Computed values

At the optB88-vdW level, Mg2HgZn3Se6 [P3m1] (remark: doubtful: it includes the strain energy of another functional's geometry) shows a formation energy of -0.8 eV/atom. According to PBEsol+D3(BJ), tetragonal Sr2CaZn [P4mm, tetragonal] (remark: doubtful: it includes the strain energy of another functional's geometry) has a formation energy of 0.0 eV/atom. At the SG4 level, rhombohedral ordered Rb0.5Na0.5SnCl3 [R3, rhombohedral] (remark: doubtful: it includes the strain energy of another functional's geometry) shows a formation energy of -1.3 eV/atom. At the DFT (r2SCAN) level, orthorhombic CaMo2O4 [Cmcm, orthorhombic] shows a formation energy of -2.1 eV/atom. According to LAK, hexagonal ScTi5 [P-62m, hexagonal] has a formation energy of 0.0 eV/atom. According to hybrid DFT (HSE06), tetragonal Li2Pd3Zn [P4/mmm, tetragonal] has a formation energy of -0.6 eV/atom. At the DFT (PBEsol) level, trigonal Ti3Ta3C2N4 [P3m1, trigonal] shows a formation energy of -1.3 eV/atom. At the hybrid DFT (HSE06) level, tetragonal Fe2CuAl3 [P4/mmm, tetragonal] (remark: doubtful: it includes the strain energy of another functional's geometry) shows a formation energy of 0.0 eV/atom. At the rev-vdW-DF2 level, orthorhombic Sc2TiN [Immm, orthorhombic] shows a formation energy of -1.0 eV/atom. At the PET-OMAD-S (machine-learned potential) level, Ba3MgSe4 [Pm-3m] shows a formation energy of -1.7 eV/atom. According to DFT (r2SCAN), orthorhombic Mo2N [Pmmn, orthorhombic] has a formation energy of -0.4 eV/atom. Experimentally, Mo2N (phase not stated) has a formation enthalpy of -19.5 kcal/mol (298.15 K, combustion calorimetry). At the PBEsol+D3 level, hexagonal NaSnAs [P6_3mc, hexagonal] shows a formation energy of -0.3 eV/atom. According to vdW-DF3-opt2, BiAlF6 [R-3] (remark: doubtful: it relaxed to a cell whose proportions differ from the given one's by over 8%) has a formation energy of -3.1 eV/atom. According to HSE06+D3(BJ), trigonal NbMo3S4Se2Te2 [P3m1, trigonal] has a formation energy of -0.8 eV/atom. At the MACE-MPA-0 (machine-learned potential) level, orthorhombic Na2LiZr3Rh3Sn3 [Imm2, orthorhombic] shows a formation energy of -0.5 eV/atom. At the MACE-MPA-0 (machine-learned potential) level, Pb2Sn2HgS5 [Cm] shows a formation energy of -0.4 eV/atom.